Calculated properties

ScNi$_{4}$Al (Cmmm)
functional: DFT-HSE06
calculated band gap: 0.0 eV

Si$_{3}$C (R3m)
functional: DFT-r2SCAN
mean distance to the nearest neighbour: 2.024 Å
shortest distance from Si to its first shell of neighbours: 1.912 Å
longest distance from Si to its first shell of neighbours: 2.340 Å